Computed values

When the (100) tetragonal MnGe4Se5 surface [I4, #79] (film thickness 8.7 Å) is calculated with DFT-PBEsol, the ionisation energy is 4.1 eV.
When the (110) orthorhombic SrCaMgAsSb surface [Cmc2_1, #36] (film thickness 8.7 Å) is calculated with vdW-DF3-opt2, the ionisation energy is 3.4 eV.
When a (101)-oriented film of calcium chloride (CaCl2) (with a thickness of about 14 Å) is calculated with DFT-PBEsol, the ionisation energy is 7.3 eV.
We ran r2SCAN+rVV10 on the (010) orthorhombic LiSrAs surface [Pnma, #62] (film thickness 11.2 Å) and found that its ionisation energy is 3.1 eV.
We ran DFT-r2SCAN on the (010) monoclinic ordered Mg0.25Zn0.75O surface [P2_1/m, #11] (film thickness 7.5 Å) and found that its ionisation energy is 4.9 eV.
We ran DFT-PBEsol on the (100) surface of YSc4N5 [I4/m] (3.6 Å film) and found that its ionisation energy is 3.5 eV.
When a freestanding sheet of rhombohedral antimony phosphide (SbP) [R3m, #160] (1-layer) is calculated with TPSS (remark: doubtful), the ionisation energy is 5.3 eV.
We ran rev-vdW-DF2 on the (010) surface of GaAl4P2Sb3 [Cm] (4.2 Å film) and found that its ionisation energy is 5.4 eV.
When the (10-10) surface of BaHfS3 [R-3c] (6.1 Å film) is calculated with DFT-PBEsol, the ionisation energy is 5.7 eV.
We ran DFT-HSE06 on the (010) surface of Li2ZrO3 [Cmmm] (9.5 Å film) and found that its ionisation energy is 7.0 eV.
We ran DFT-PBEsol on the (001) orthorhombic NaCdAs surface [Pnma, #62] (film thickness 8.0 Å) and found that its ionisation energy is 3.2 eV.
We ran HSE06@PBE on a freestanding sheet of monoclinic ordered W0.5Mo0.5S1.5Te0.5 [Cm, #8] (1-layer) (remark: doubtful) and found that its ionisation energy is 6.1 eV.
When the (001) surface of monoclinic BTO (BaTiO3) [C2/m, #12] (film thickness 12.1 Å) is calculated with r2SCAN+D3(BJ)-ATM, the ionisation energy is 6.3 eV.
We ran OFR2 on the (010) orthorhombic MgZn2S3 surface [Imm2, #44] (film thickness 5.8 Å) and found that its ionisation energy is 6.3 eV.
We ran DFT (LDA) on the (100) tetragonal In2AlPSb2 surface [I-4m2, #119] (film thickness 4.4 Å) and found that its ionisation energy is 5.0 eV.
When a sheet of LiScI4 [C2/m] (2 layers) is calculated with DFT (LDA), the ionisation energy is 6.3 eV.
We ran DFT-r2SCAN on the (11-20) hexagonal KInO2 surface [P6_3/mmc, #194] (film thickness 6.6 Å) and found that its ionisation energy is 4.5 eV.
We ran HISS on a (110)-oriented film of lanthanum dititanate (La2Ti2O7) (thickness: approx. 12 Å, indexing: ordered cell) and found that its ionisation energy is 7.7 eV.
When the (11-20) trigonal Cd3S2Te surface [P3m1, #156] (film thickness 6.4 Å) is calculated with HISS+SOC, the ionisation energy is 6.2 eV.
We ran HISS on the (001) surface of tolovkite (IrSbS) [P2_13, #198] (film thickness 15.1 Å) and found that its ionisation energy is 5.6 eV.
When the (101) tetragonal Rb2TeCl2Br4 surface [I4/m, #87] (film thickness 18.3 Å) is calculated with r2SCAN+D4, the ionisation energy is 6.2 eV.
When the (10-10) trigonal Ca2PbBr6 surface [P-31m, #162] (film thickness 18.9 Å) is calculated with DFT-PBEsol, the ionisation energy is 6.3 eV.
We ran HISS on the (110) surface of zircon-type ScVO4 [I41/amd] (9.6 Å film) and found that its ionisation energy is 9.5 eV.
We ran DFT-PBEsol on the (100) orthorhombic ordered Mg0.5Zn0.5Te surface [Pnma, #62] (film thickness 11.2 Å) and found that its ionisation energy is 5.5 eV.